First-principles data

DFT (PBEsol) run on AuCu4 (R-3m) finished: mass per unit volume = 11.67 g/cm^3, average distance from each atom to its closest neighbor = 2.529 Å, cell parameter a = 2.672 Å, cell parameter along the c axis = 31.16 Å, average Cu-site bond length (12 nearest neighbors) = 2.613 Å
DFT (PBEsol) run on ZnNiO2 (C2/m) (remark: not the ground state) finished: calculated energy band gap = 0.21 eV